First-principles data

At the PBEsol on HSE06 geometries level, a complex of a vanadium substitutional on silicon and a scandium substitutional on silicon in 4H-SiC (4H polytype, charge -1, spin 1/2, on the quasi-cubic site of Si and the quasi-cubic site of Si, about C1 symmetry, nucleus: C with 2 Si at 1.82 to 1.83 Å, 1 V at 1.88 Å and 1 Sc at 2.12 Å, 1.88 Å from the atom with the most spin) shows an isotropic ¹³C hyperfine coupling a of -19.0 MHz, an axial ¹³C hyperfine coupling b (A∥ = a + 2b) of -3.55 MHz and a net spin on the atom (in its Voronoi cell) of -0.017 electrons.

According to PBEsol on HSE06 geometries, the point defect Pt_C in diamond (C) (charge -1, spin 3/2, about Td symmetry, nucleus: C with 3 C at 1.49 Å and 1 Pt at 1.88 Å, 1.88 Å from the atom with the most spin, mean of 4 alike) has an isotropic ¹³C hyperfine coupling a of 4.00 MHz, an axial ¹³C hyperfine coupling b (A∥ = a + 2b) of 10.4 MHz and a net spin on the atom (in its Voronoi cell) of 0.277 electrons.